First-principles data

We ran DFT-r2SCAN on C on Al's site next to C on O's site in alpha-Al2O3 (R-3c) (charge +3) and found that its average Bader charge of 2 O atoms 1.9 Å from the defect center is -1.41 e, its average Bader charge of 2 O atoms 2.0 Å from the defect center is -1.41 e, its Bader charge on a single Al atom at 2.4 Å from the defect centre is 2.49 e, its Bader charge on a single O atom at 2.5 Å from the defect centre is -1.37 e, its Bader charge on a single O atom at 2.8 Å from the defect centre is -1.68 e and its average Bader charge of 2 Al atoms 2.9 Å from the defect center is 2.50 e. When gas-phase SnCl₃⁺ production via e⁻ + SnCl₃(NiPr₂) → SnCl₃⁺ + NiPr₂ + 2e⁻ is calculated with PBE0-D3(BJ)//ωB97X-D3(BJ) (remark: not checked against measurements), the thermochemical threshold E_th(0 K) is 11.07 eV. We ran DFT (LDA) on perovskite-structured BaTiO₃ ((111) film clamped to the lattice of SrRuO3, space group R3m, pseudocubic axes a ≤ b ≤ c) (remark: the same calculation in r2SCAN+rVV10 missed its lab check; the cell is polar, so this may be a frozen ferroelectric's response; r2SCAN+rVV10 missed a lab check of how strain shifts anatase's soft mode) and found that its frequency of the soft mode polarized along a is 126 1/cm, its soft-mode wavenumber along b is 132 1/cm, its wavenumber of the soft transverse optical phonon polarised along c is 132 1/cm, its a-axis soft-mode contribution normalized to the a-axis ionic dielectric constant is 0.89, its soft-mode fraction of the ionic dielectric constant along b is 0.52 and its soft-mode fraction of the ionic dielectric constant along c is 0.52. We ran HSE06 ΔSCF on r²SCAN+rVV10 geometries on a surface Hf atom (bonded to 6 O, and to Br of the adsorbate; 1.1 Å below the adsorbate-free surface's top heavy atom) beside intact adsorbed HBr on HfO₂(-111) (monoclinic, clean surface) (coverage 0.76 per nm²) (remark: its lab check passed, but had no case like this; its calibration, in a metal, may not carry over; at best metastable, as a reacted form is lower; less sure for a transition metal in a compound) and found that its Hf 4f7/2 XPS binding energy referred to the vacuum level of the surface before adsorption and calibrated to a single measured peak is 21.84 eV.